{"formula": "Ti10ON", "sg": "P-1", "case": "+1% [001] uniaxial strain", "xc": "r²SCAN", "cell volume per atom [Å³/atom]": 15.0}
{"formula": "Mn-Fe compound MnFe", "sg": "P4/mmm", "xc": "GGA-PBEsol", "remark": "doubtful", "cell volume per atom [Å³/atom]": 10.1}
{"formula": "In6AlAs6P", "sg": "R3m", "xc": "PET-MAD-S 1.6 (machine-learned potential)", "cell volume per atom [Å³/atom]": 27.2}
{"formula": "TiMoTaO6 (titanium molybdenum tantalum oxide)", "sg": "P-31c", "case": "+1.5% [11-20] uniaxial strain", "xc": "SevenNet-0 (machine-learned potential)", "cell volume per atom [Å³/atom]": 11.8}